Simulation summary

r²SCAN + spin-orbit coupling run on Ca6Bi3P in C2/m finished: valence spin splitting = 0.00 meV, valence spin splitting coefficient α = 0.00 eV Å, conduction spin splitting = 0.00 meV, conduction spin splitting coefficient α = 0.00 eV Å
r²SCAN+rVV10 run on RbBiZnS3 in P21/m, #11 finished: mean Bader charge (Rb) = 0.83 e, mean Bader charge (Bi) = 1.37 e, mean Bader charge (Zn) = 0.90 e, mean Bader charge (S) = -1.04 e
r²SCAN+rVV10 run on Cs2MnU2Te6 in C2/m, #12 finished: mean Bader basin volume (Cs) = 40.4 Å³, mean Bader basin volume (Mn) = 14.8 Å³, mean Bader basin volume (U) = 22.8 Å³, mean Bader basin volume (Te) = 46.9 Å³
r²SCAN run on ZnZr4N3 in P63/mmc, #194 finished: unscreened plasma energy of free electrons = 3.17 eV, least unscreened plasma energy over polarisations = 2.73 eV, lowest plasmon = 14.89 eV, plasmonic quality −ε1/ε2 at 633 nm = 0.19, sunlight absorbed by an opaque piece = 37 %, daylight through a 10 nm film = 23 %
r²SCAN run on VCr3 in Fm-3m, #225 finished: net magnetic moment = 0.12 μB/atom
r²SCAN+rVV10 run on Na2AuInI6 in R3, #146 finished: electrons per atom (filled shells, Au 5d) = 9.8, band centre from the valence band top (filled shells, Au 5d) = -2.36 eV, electrons per atom (filled shells, In 5s) = 1.1, band centre from the valence band top (filled shells, In 5s) = -5.76 eV, electrons per atom (filled shells, In 5p) = 1.7, electrons per atom (filled shells, I 5p) = 5.4
r²SCAN run on CaPuO2I in P21/m finished: shear modulus = 17.0 GPa, Young's modulus = 44.9 GPa, Poisson ratio = 0.33, density = 6.37 g/cm³, hydrostatic bulk modulus = 40.8 GPa, universal anisotropy index = 6.3
r²SCAN run on ScNiCu in Cmcm, #63 finished: states at the Fermi level per eV per atom of its element (Sc 3d) = 0.82, states at the Fermi level per eV per atom of its element (Ni 3d) = 0.34, states at the Fermi level per eV per atom of its element (Cu 3d) = 0.20